Calculated properties

When the (100) surface of SrMg2PtGa [I4mm] (4.4 Å film) is calculated with hybrid DFT (HSE06) (remark: doubtful: it includes the strain energy of another functional's geometry), the γ_surf is 0.80 J/m^2.

We ran DFT-PBEsol on ordered In0.2Ga0.8P [I-4m2, #119] (remark: without LO-TO splitting) and found that its highest-frequency Γ mode without LO–TO splitting is 374 1/cm.

When the Sr_Ba defect (9-fold site) in Ba3Hf2O7 [I4/mmm, #139] (1 in 6) is calculated with DFT-PBEsol, the calculated maximum gap around the Fermi energy is 3.550 eV and the calculated HOMO-LUMO gap is 3.550 eV.

When the Ga_Cd defect (next to 1 Se and 5 Te) in ordered CdSe0.5Te0.5 [P4/nmm, #129] (25% Ga) is calculated with r2SCAN+rVV10, the length of lattice vector a is 4.093 Å, the cell length c is 11.85 Å, the ⟨d⟩ from the doped site to its 6 NNs is 2.946 Å and the lattice volume change on a per-atom basis is -2.145 %.